MS-PBEl gives the (11-20) surface of NbPtGe (P-6m2) (6.5 Å film) (remark: doubtful: it includes the strain energy of another functional's geometry) a surface energy of 1.7 J/m2.
PBEsol gives Ga substituting for Sn (8-fold site) in Sr2AgSn5 (I4mm) (1 in 20) a density of states within about 0.4 eV of the Fermi level of 0.433 states/eV per atom.
PBEsol predicts that a neutral Ge vacancy (next to 2 Ge, 4 Ir and 2 Ni) in IrNiGe2 (Pmc21) (32-atom cell) has a density of states within about 0.4 eV of the Fermi level of 0.398 states/eV per atom.
r2SCAN gives the (110) surface plane of Zr6C3N2 (C2/m) (4.7 Å film) a calculated band gap of 0.0 eV.
r2SCAN+D4+SOC gives a neutral P vacancy (site 4 of 4) in Ga6P4AsSb (Pm) (24-atom cell, from the pure elements) a formation energy of 3.5 eV.
r2SCAN gives the (100) surface plane of Ta4In (C2/m) (20.3 Å film) a density of states within about 0.2 eV of the Fermi level of 0.971 states/eV per atom.
HSE06 predicts that oxygen at the boron position in Ru7B3 (P6_3mc) (1 in 12) has a density of states within about 0.4 eV of the Fermi level of 0.601 states/eV per atom.
HISS gives the (100) surface plane of ordered ZnSn0.5Si0.5As2 (I-42m) (11.4 Å film) a calculated band gap of 1.2 eV.
WC gives the (001) surface plane of Rh4Ni (Immm) (6.6 Å film) a density of states within about 0.2 eV of the Fermi level of 1.991 states/eV per atom, a spin polarisation near the Fermi level of -0.87 % and a largest spin moment on one atom of 0.492 μB.
HSE06 predicts that niobium at the platinum position in tetragonal PtS (1 in 16) (remark: doubtful: the moment doesn't fit the electron count, so bands are partly filled on this k-mesh) has a calculated widest gap near the Fermi level of 0.482 eV, a calculated gap between filled and empty levels of 0.000 eV, a net spin moment of the cell of 2 μB and a largest spin moment on one atom of 1.242 μB. When undoped PtS (tetragonal, B17, P42/mmc) is measured, the optical gap is 0.8 eV (polycrystal).
PBEsol gives FeCuAl (P4/nmm) a calculated band gap of 0.0 eV.
r2SCAN predicts that a neutral B interstitial in Zr6CoAs2 (P31m) (27-atom cell) has a largest shift of a host atom of 0.783 Å.